DFT (PBEsol) gives Cu2HgSiSe4 [I-42m] (-3% isotropic strain within the (001) plane) (remark: doubtful: the gap is so narrow that the bands may be crossed or inverted) a calculated Eg of 0.08 eV. rVV10 predicts that TlSnBr3 [R-3] (remark: doubtful) has a conduction-band effective mass of 0.70 m_0. PET-MAD-S 1.6 (machine-learned potential) predicts that chalcopyrite AgTlSe2 [I-42d] (remark: without LO-TO splitting) has a highest optical phonon frequency at Γ of 176 cm-1. BEEF-vdW gives Sn2SSeTe2 [Pm] a formation energy per atom of -0.18 eV per atom. hybrid DFT (HSE06) predicts that Ir2CuPtAl4 [C222] has a density of electronic states g(E) within roughly 0.4 eV on either side of the Fermi level of 0.250 states/eV per atom, a GH of 99.48 GPa, an E_VRH of 256.6 GPa, a highest zone-center phonon frequency of the computed cell of 480.9 cm-1, a mixing energy relative to IrCuAl2 and IrPtAl2 in the Cmme structure of -33.72 meV per atom and a νH of 0.290. hybrid DFT (HSE06) predicts that copper (Cu) (-1% [110] uniaxial strain) has a calculated Eg of 0.00 eV. When unstrained Cu (Fm-3m) is measured, the band gap is 0 eV (a metal, no gap). hybrid DFT (HSE06) gives VCr3B2 [Fmm2] (+1.6% uniaxial deformation along [001], cell otherwise fixed) a calculated Eg of 0.00 eV. PBEsol+SOC predicts that NiCN2 [R-3m] (-4.5% biaxial strain in the (0001) plane) has a calculated Eg of 0.18 eV.